Computed values

Formula  Space group  Case  Theory  Remark  Result
m-HfO2  -  Sr–Ti defect pair (Sr_Hf–Ti_Hf), charge -1, spin 1/2, about C1 symmetry, nucleus: Sr with 7 O at 2.27 to 2.55 Å, part of the defect, 4.45 Å from the atom with the most spin  DD-PBE0 on HSE06 geometries  this charge is never the stable one  net spin on the atom (in its Voronoi cell) 0.008 electrons
diamond cubic Si  Fd-3m  Pt on Si's site next to Sb on Si's site, charge 0, spin 1/2, about Cs symmetry, nucleus: Si with 4 Si at 2.35 to 2.36 Å, 5.91 Å from the atom with the most spin, mean of 2 alike  PBEsol on HSE06 geometries  -  net spin on the atom (in its Voronoi cell) 0.027 electrons
HfZrO4  Pc  Al–W defect pair (Al_Hf–W_Hf), polar orthorhombic phase, Hf and Zr in alternate (001) planes, charge -2, spin 3/2, about C1 symmetry, nucleus: Zr with 7 O at 2.04 to 2.24 Å, 3.39 Å from the atom with the most spin  PBEsol on HSE06 geometries  -  net spin on the atom (in its Voronoi cell) 0.017 electrons
GaN  -  Ag substituting for Ga (Ag_Ga), charge +1, spin 3/2, about C3v symmetry, nucleus: Ag with 4 N at 2.14 Å, part of the defect and with the most spin  r²SCAN on HSE06 geometries  -  net spin on the atom (in its Voronoi cell) 0.552 electrons
Ge  -  substitutional Cd impurity (Cd_Ge), at the measured lattice, charge -1, spin 1/2, about Cs symmetry, nucleus: Ge with 4 Ge at 2.44 to 2.45 Å, 3.92 Å from the atom with the most spin  hybrid DFT (HSE06)  probably depends on the cell's size; sensitive to the k-mesh  net spin on the atom (in its Voronoi cell) 0.026 electrons; net s spin on the atom (in its PAW sphere) 0.001 electrons; net p spin on the atom (in its PAW sphere) 0.015 electrons; net d spin on the atom (in its PAW sphere) 0.001 electrons
zinc-blende InP  F-43m  Sn on In's site next to a vacancy of P, charge +1, spin 1/2, about Cs symmetry, nucleus: P with 4 In at 2.55 to 2.58 Å, 2.55 Å from the atom with the most spin, mean of 2 alike  r²SCAN on HSE06 geometries  this charge is never the stable one  net spin on the atom (in its Voronoi cell) 0.054 electrons
AlN  -  Sc–Zr defect pair (Sc_Al–Zr_Al), charge -1, spin 1, about Cs symmetry, nucleus: Zr with 5 N at 2.09 to 2.71 Å, part of the defect and with the most spin  DD-PBE0 on HSE06 geometries  -  net spin on the atom (in its Voronoi cell) 0.841 electrons
β-Si3N4  P63/m  Mg on Si's site next to P on Si's site, charge +1, spin 1, about C1 symmetry, nucleus: Si with 4 N at 1.71 to 1.74 Å, 4.57 Å from the atom with the most spin  DD-PBE0 on HSE06 geometries  -  net spin on the atom (in its Voronoi cell) -0.002 electrons
antiferrodistortive SrTiO3  -  Os substituting for Ti (Os_Ti), charge +2, spin 1, about C1 symmetry, nucleus: Ti with 6 O at 1.88 to 2.01 Å, 3.94 Å from the atom with the most spin  PBEsol on HSE06 geometries  some of the distortion may be the host's own  net spin on the atom (in its Voronoi cell) 0.026 electrons
4H-SiC  P63mc  Al on Si's site next to interstitial F, 4H polytype, charge -1, spin 1/2, on the hexagonal site of Si, about C1 symmetry, nucleus: Si with 1 F at 1.83 Å and 4 C at 1.90 to 1.93 Å, 1.9 Å from the atom with the most spin  DD-PBE0 on HSE06 geometries  this charge is never the stable one  net spin on the atom (in its Voronoi cell) -0.006 electrons
rutile SnO2  P42/mnm  Mn on Sn's site, charge 0, spin 3/2, about D2h symmetry, nucleus: Sn with 6 O at 2.05 to 2.08 Å, 3.15 Å from the atom with the most spin, mean of 2 alike  hybrid DFT (HSE06)  -  net spin on the atom (in its Voronoi cell) 0.006 electrons; net s spin on the atom (in its PAW sphere) 0.006 electrons; net p spin on the atom (in its PAW sphere) 0.004 electrons
quartz (SiO2)  P3221  S–Zr defect pair (S_O–Zr_Si), charge +3, spin 1/2, about C1 symmetry, nucleus: Si with 3 O at 1.59 Å and 1 S at 2.34 Å, 2.34 Å from the atom with the most spin  r²SCAN on HSE06 geometries  -  net spin on the atom (in its Voronoi cell) -0.004 electrons
rutile GeO2  P42/mnm  Cr on Ge's site, charge +1, spin 1/2, about D2h symmetry, nucleus: Cr with 6 O at 1.84 to 1.88 Å, part of the defect and with the most spin  hybrid DFT (HSE06)  -  net spin on the atom (in its Voronoi cell) 1.290 electrons; net s spin on the atom (in its PAW sphere) 0.013 electrons; net p spin on the atom (in its PAW sphere) 0.020 electrons; net d spin on the atom (in its PAW sphere) 1.284 electrons
C  Fd-3m  substitutional Pd impurity (Pd_C), charge -1, spin 3/2, about Td symmetry, nucleus: Pd with 12 C at 1.87 to 2.58 Å, part of the defect and with the most spin  DD-PBE0 on HSE06 geometries  -  net spin on the atom (in its Voronoi cell) 0.853 electrons
GaP  -  Si substituting for P (Si_P), charge 0, spin 1/2, about Cs symmetry, nucleus: Ga with 3 P at 2.34 to 2.36 Å and 1 Si at 2.45 Å, 2.45 Å from the atom with the most spin  hybrid DFT (HSE06)  probably depends on the cell's size; sensitive to the k-mesh  net spin on the atom (in its Voronoi cell) 0.104 electrons; net s spin on the atom (in its PAW sphere) 0.004 electrons; net p spin on the atom (in its PAW sphere) 0.093 electrons; net d spin on the atom (in its PAW sphere) 0.016 electrons
zinc blende SiGe  F-43m  Ni substituting for Si (Ni_Si), an ordered alloy, charge +1, spin 1/2, about C3v symmetry, nucleus: Ge with 4 Si at 2.40 Å, 6.04 Å from the atom with the most spin, mean of 3 alike  hybrid DFT (HSE06)  sensitive to the k-mesh  net spin on the atom (in its Voronoi cell) 0.022 electrons; net s spin on the atom (in its PAW sphere) 0.002 electrons; net p spin on the atom (in its PAW sphere) 0.013 electrons; net d spin on the atom (in its PAW sphere) 0.001 electrons